{"compound": "Zn₂CdS₃", "space_group": "Cmc2₁, no. 36", "method": "TM", "remark": "doubtful: it includes the strain energy of another functional's geometry", "heat of formation [eV/atom]": -0.70}
{"compound": "ordered ReAs₁.₅P₂.₅", "space_group": "P1, no. 1", "method": "PET-OMat-S (machine-learned potential)", "heat of formation [eV/atom]": -0.13}
{"compound": "HfAgGa2", "space_group": "P4/mmm", "method": "r2SCAN", "heat of formation [eV/atom]": -0.31}
{"compound": "CsAsTe₂", "space_group": "R3m, no. 160", "method": "LDA", "heat of formation [eV/atom]": -0.42}
{"compound": "BiInS₂", "space_group": "C2/m, no. 12", "method": "HSE06", "heat of formation [eV/atom]": -0.46}
{"compound": "BiAgCd", "space_group": "P6₃mc, no. 186", "method": "rev-vdW-DF2", "heat of formation [eV/atom]": 0.11}
{"compound": "anti-NiAs-type NbN", "method": "LDA", "heat of formation [eV/atom]": -1.59, "measured": "NbN (phase not stated): formation enthalpy -59 kcal/mol (298 K)"}
{"compound": "SnAg₂Se₂Te", "space_group": "Cmc2₁, no. 36", "method": "LDA", "remark": "doubtful: it includes the strain energy of another functional's geometry", "heat of formation [eV/atom]": -0.09}
{"compound": "ZrSc₂N", "space_group": "Immm, no. 71", "method": "SG4", "heat of formation [eV/atom]": -0.96}
{"compound": "InCdAsS", "space_group": "R3m, no. 160", "method": "PET-OMAD-S (machine-learned potential)", "heat of formation [eV/atom]": -0.40}
{"compound": "Al₃Sc₄N₇", "space_group": "R3m, no. 160", "method": "PBEsol", "heat of formation [eV/atom]": -1.69}
{"compound": "MoLaGeN", "space_group": "P4/nmm, no. 129", "method": "PBEsol", "heat of formation [eV/atom]": -0.73}
{"compound": "Ga₄Ta₃", "space_group": "Immm, no. 71", "method": "PBEsol", "heat of formation [eV/atom]": -0.11}
{"compound": "InTi₂C MAX phase", "method": "HSE06", "heat of formation [eV/atom]": -0.82}
{"compound": "Mo₂TaSi₂C₅", "space_group": "P3m1, no. 156", "method": "vdW-DF-cx", "heat of formation [eV/atom]": 0.16}
{"compound": "AgAuCaBa", "space_group": "F-43m, no. 216", "method": "r2SCAN+SOC", "heat of formation [eV/atom]": -0.46}
{"compound": "Ti2Pd2Zn2InAl", "space_group": "P-4m2", "method": "r2SCAN", "heat of formation [eV/atom]": -0.47}
{"compound": "CdSiF6", "space_group": "R-3", "method": "r2SCAN", "heat of formation [eV/atom]": -3.09}
{"compound": "CdZn₃SSe₃", "space_group": "R3m, no. 160", "method": "LDA", "remark": "doubtful: it includes the strain energy of another functional's geometry", "heat of formation [eV/atom]": -0.44}
{"compound": "HgAg₂GeS₄", "space_group": "I-42m, no. 121", "method": "r2SCAN", "heat of formation [eV/atom]": -0.31}
{"compound": "Pb2Sn4Se5Te", "space_group": "P3m1", "method": "PBEsol", "heat of formation [eV/atom]": -0.45}
{"compound": "ZrMgNa₂Se₄", "space_group": "P2/m, no. 10", "method": "MS0", "heat of formation [eV/atom]": -1.40}
{"compound": "Sr₆SiGeO₂", "space_group": "Imm2, no. 44", "method": "PBEsol", "heat of formation [eV/atom]": -1.43}
{"compound": "Zr₂N", "space_group": "P-3m1, no. 164", "method": "r2SCAN+SOC", "heat of formation [eV/atom]": -1.35}